Calculated properties

[r2SCAN+rVV10] Rb2PbF6 in P-3m1, #164: change of the mean refractive index with pressure = 12.35 10⁻³ per GPa, largest stress-optic coefficient = 2.28 per TPa, largest acousto-optic figure of merit for longitudinal sound = 5.60 10⁻¹⁵ s³/kg, largest Brillouin figure n⁷p²/ρv = 73.2 10⁻⁹ m² s/kg
[LDA] CoCu2Ga4 in P4/mmm, #123: computed band gap = 0.00 eV
[PBEsol] Nb8MoC8 in P-31m, #162, wavelength: 633, thickness: 10: yellowness b* = 7, chroma C* = 8, share of sunlight that a flat surface absorbs = 37 %, transmittance of daylight through a film 10 nm thick = 25 %, width of the hyperbolic range of photon energy = 0.00 eV, contrast of the reflectance between polarisations at 633 nm = 1 points
[HSE06] BaPb2Cl3F3 in P-62m (remark: without LO-TO splitting): highest zone-center phonon frequency = 261 cm⁻¹